Calculated properties

Compound	Space group	System	Functional	Result
V$_2$InO$_5$	Pmmn	-	PBE+U	cell parameter a 3.371 Å; cell length b 12.06 Å; length of lattice vector c 5.062 Å
YInSi$_2$O$_7$	C2	-3% [001] uniaxial strain	PBE	cell parameter a 6.872 Å; cell length b 8.992 Å; length of lattice vector c 4.620 Å; crystal density 4.417 g/cm3; mean nearest-neighbour (NN) spacing 1.743 Å; min. In–1NN distance 2.184 Å